Computed values

1. Hf2SiO (P6_3/mmc, hexagonal), biaxially strained by +1% in the (0001) plane: r²SCAN+SOC density of states within about 0.2 eV of the Fermi level 0.282 states/eV per atom, energy relative to the unstrained cell 2.178 meV/atom, mean in-plane stress, positive in tension 2.361 GPa